At the rev-vdW-DF2 level, GeSiTe3 in R3 shows a magnetic moment of 0.0 μB/atom.
At the r²SCAN level, HoCoSn in Pnma, No. 62 (remark: 4f moments left out) shows a magnetic moment of 0.0 μB/atom.
According to r2SCAN+U+rVV10, MgTiF6 in R-3, No. 148 has a magnetic moment of 0.0 μB/atom.
At the HSE06 level, Li2ZnSiTe4 in I-42m, No. 121 shows a magnetic moment of 0.0 μB/atom.
At the r²SCAN level, NbO(AsO4) in P4/n, No. 85 shows a magnetic moment of 0.0 μB/atom.
At the r²SCAN level, CuBe2GaS4 in I-42m, No. 121 shows a magnetic moment of 0.0 μB/atom.
At the r²SCAN level, ZrSbO4 in P-1, No. 2 shows a magnetic moment of 0.0 μB/atom.
According to r²SCAN, AgCuZnSnSe4 in I-4, No. 82 has a magnetic moment of 0.0 μB/atom.
At the r²SCAN level, Ba3Al3Si2 in Cmcm, No. 63 shows a magnetic moment of 0.0 μB/atom.
At the r2SCAN+rVV10 level, thiospinel CuIr2S4 shows a magnetic moment of 0.0 μB/atom.
According to r2SCAN+rVV10, Ca2Bi2O5 in P-1 has a magnetic moment of 0.0 μB/atom.
At the r²SCAN level, Nb3P in I-4, No. 82 shows a magnetic moment of 0.0 μB/atom.
According to r²SCAN, MnScGaS4 in Pnma has a magnetic moment of 0.0 μB/atom.
At the r2SCAN+U level, Mg2Ni3O8 in C2/m, No. 12 shows a magnetic moment of 0.0 μB/atom.
At the r²SCAN level, TiW in Cmmm, No. 65 (remark: the magnetic order is undecided) shows a magnetic moment of 0.1 μB/atom.
At the r²SCAN level, Th3Cd2C in P4132, No. 213 shows a magnetic moment of 0.0 μB/atom.
According to r²SCAN, FeCo4Al in C2/m, No. 12 has a magnetic moment of 1.6 μB/atom.
At the r2SCAN+rVV10 level, KNaTiO3 in C2/c, No. 15 shows a magnetic moment of 0.0 μB/atom.
At the r2SCAN+rVV10 level, Pb4Se3S in P4/mmm, No. 123 shows a magnetic moment of 0.0 μB/atom.
At the r²SCAN level, Pb3ZnNb2O9 in Cm, No. 8 shows a magnetic moment of 0.0 μB/atom.
According to r2SCAN+U, Mn2Ge3O8 in C2/m, No. 12 has a magnetic moment of 0.0 μB/atom.
At the r²SCAN level, MgZn2Se3 in Cmc21, No. 36 shows a magnetic moment of 0.0 μB/atom.
According to r²SCAN, La3Bi2Se in P-3m1, No. 164 has a magnetic moment of 0.0 μB/atom.
According to r²SCAN, TmZr2Sn in Cmcm, No. 63 (remark: 4f moments left out) has a magnetic moment of 0.0 μB/atom.